Computed values

Q: What does a fit to the RPA's screening (on r2SCAN's bands) give for Na8HgTe4 (P4/mmm)?
A: The inverse range of the screening is 1.02 Å⁻¹.

Q: What does a fit to the RPA's screening (on r2SCAN's bands) give for orthorhombic CsPbBr3 (Pnma)?
A: The inverse range of the screening is 1.10 Å⁻¹.

Task: estimate the a fit to the RPA's screening (on r2SCAN's bands) result for spinel Mg2SiO4.
Answer: inverse range of the screening 1.50 Å⁻¹

Q: What does a fit to the RPA's screening (on r2SCAN's bands) give for tetragonal Li2Mg5Ga4Te12 (I-4)?
A: The inverse range of the screening is 1.10 Å⁻¹.

Q: What does a fit to the RPA's screening (on r2SCAN's bands) give for orthorhombic TiNF (Pmmn)?
A: The inverse range of the screening is 1.34 Å⁻¹.

Q: What does a fit to the RPA's screening (on r2SCAN's bands) give for rhombohedral Ca3CdZnAs2S2 (R3m)?
A: The inverse range of the screening is 1.24 Å⁻¹.

Q: What does a fit to the RPA's screening (on r2SCAN's bands) give for double perovskite Cs2NaBiCl6?
A: The inverse range of the screening is 1.22 Å⁻¹.

Task: estimate the a fit to the RPA's screening (on r2SCAN's bands) result for orthorhombic LuBeAlO4 (Pnma).
Answer: inverse range of the screening 1.47 Å⁻¹

Q: What does a fit to the RPA's screening (on r2SCAN's bands) give for trigonal MgSnO3 (P-31c)?
A: The inverse range of the screening is 1.41 Å⁻¹.

Task: estimate the a fit to the RPA's screening (on r2SCAN's bands) result for hexagonal Zn2Ti3O8 (P6_3mc).
Answer: inverse range of the screening 1.42 Å⁻¹

Task: estimate the a fit to the RPA's screening (on r2SCAN's bands) result for orthorhombic HgCdSeS (I2_12_12_1).
Answer: inverse range of the screening 1.18 Å⁻¹

Task: estimate the a fit to the RPA's screening (on r2SCAN's bands) result for orthorhombic In12Ga11Sn2P23 (Pmm2).
Answer: inverse range of the screening 1.20 Å⁻¹

Q: What does a fit to the RPA's screening (on r2SCAN's bands) give for rhombohedral BiAl(BO3)2 (R-3)?
A: The inverse range of the screening is 1.43 Å⁻¹.

Task: estimate the a fit to the RPA's screening (on r2SCAN's bands) result for rhombohedral Sr3MgCdAs2Se2 (R3m).
Answer: inverse range of the screening 1.19 Å⁻¹

Task: estimate the a fit to the RPA's screening (on r2SCAN's bands) result for trigonal BaSrCaMgSi2O8 (P3m1).
Answer: inverse range of the screening 1.43 Å⁻¹

Q: What does a fit to the RPA's screening (on r2SCAN's bands) give for rhombohedral CaHgO2 (R-3m)?
A: The inverse range of the screening is 1.33 Å⁻¹.

Q: What does a fit to the RPA's screening (on r2SCAN's bands) give for cubic RbBaZrNbO6 (F-43m)?
A: The inverse range of the screening is 1.41 Å⁻¹.

Q: What does a fit to the RPA's screening (on r2SCAN's bands) give for monoclinic MgBAsO5 (P2_1/c)?
A: The inverse range of the screening is 1.49 Å⁻¹.

Task: estimate the a fit to the RPA's screening (on r2SCAN's bands) result for rhombohedral K2Ba3Mg2H12 (R-3m).
Answer: inverse range of the screening 1.17 Å⁻¹

Task: estimate the a fit to the RPA's screening (on r2SCAN's bands) result for monoclinic Mg2Hg8SeS9 (C2).
Answer: inverse range of the screening 1.26 Å⁻¹

Task: estimate the a fit to the RPA's screening (on r2SCAN's bands) result for trigonal WSeS (P-3m1).
Answer: inverse range of the screening 1.36 Å⁻¹

Task: estimate the a fit to the RPA's screening (on r2SCAN's bands) result for rhombohedral Sc2Te3 (R-3m).
Answer: inverse range of the screening 1.21 Å⁻¹

Q: What does a fit to the RPA's screening (on r2SCAN's bands) give for orthorhombic NaLaTi2O6 (Pmc2_1)?
A: The inverse range of the screening is 1.40 Å⁻¹.

Task: estimate the a fit to the RPA's screening (on r2SCAN's bands) result for rhombohedral K4CdAs2 (R-3m).
Answer: inverse range of the screening 1.03 Å⁻¹

Q: What does a fit to the RPA's screening (on r2SCAN's bands) give for monoclinic GeSeS (P2_1/c)?
A: The inverse range of the screening is 1.20 Å⁻¹.

Task: estimate the a fit to the RPA's screening (on r2SCAN's bands) result for tetragonal ZnSnN2 (P-4m2).
Answer: inverse range of the screening 1.35 Å⁻¹

Q: What does a fit to the RPA's screening (on r2SCAN's bands) give for orthorhombic Ca2PN3 (Cmce)?
A: The inverse range of the screening is 1.42 Å⁻¹.

Q: What does a fit to the RPA's screening (on r2SCAN's bands) give for Li2PbZn3O6 (P31m)?
A: The inverse range of the screening is 1.33 Å⁻¹.

Q: What does a fit to the RPA's screening (on r2SCAN's bands) give for orthorhombic LiSr2Nb5O10 (Cmc2_1)?
A: The inverse range of the screening is 1.37 Å⁻¹.

Q: What does a fit to the RPA's screening (on r2SCAN's bands) give for rhombohedral Al3SbTe3 (R3m)?
A: The inverse range of the screening is 1.14 Å⁻¹.

Task: estimate the a fit to the RPA's screening (on r2SCAN's bands) result for tetragonal CsRbBa2Zr2Nb2O12 (P-4m2).
Answer: inverse range of the screening 1.40 Å⁻¹

Q: What does a fit to the RPA's screening (on r2SCAN's bands) give for orthorhombic TlOCN (Ima2)?
A: The inverse range of the screening is 1.25 Å⁻¹.